DFT results

Task: estimate the GGA-PBE result for Pb2SnTiO6 (space group P4mm) (remark: without LO-TO splitting).
Answer: top optical phonon 723 cm⁻¹

Task: estimate the EAM (force field) result for TiW (space group Cmmm) (+3.6% shear strain between [010] and [100]) (remark: without LO-TO splitting).
Answer: top optical phonon 285 cm⁻¹

Q: What does MS2 give for cubic rubidium triiodoplumbate (space group Pm-3m) (remark: without LO-TO splitting)?
A: The top optical phonon is 70 cm⁻¹.

Task: estimate the GGA-PBEsol result for ordered AlP0.5As0.5 (space group R3m) (ε_[0001] = -3%, uniaxial) (remark: without LO-TO splitting).
Answer: top optical phonon 434 cm⁻¹